Calculated properties

crystal & space group & system & theory & volume [Å³/atom] \\
\hline
MgMnCu4Zn2 & P4/mmm, no. 123 & +1.5% biaxial strain in the (100) plane & PET-OMat-S (machine-learned potential) & 14 \\
YLuAl2O6 & P-3m1, no. 164 & +1% uniaxial strain along [1-100] & PBEsol & 12 \\